Calculated properties

crystal; space group; case; method; binding energy from the valence band top [eV]
aluminum tantalate; C2/m; Ta 4f7/2 photoelectron line; HSE06; 22.59